Calculated properties

Compound & System & Functional & Remark & Surface-normal component of the infrared intensity per cell [km/mol] \\
\hline
α-cristobalite SiO2(101) with 4.9 single silanols per nm² & band of the rock of CH2 bonded to C and Si (mixed with the rock of CH3 bonded to C; rock of CH2 bonded to two C; one mode per cell) at the reacting site after the step O-H* + Si(nPr)Cl3 → O-Si(nPr)Cl2* + HCl, 1.6 nm² cell & PBEsol & not checked against measurements; the product may have lower forms & 1.7 \\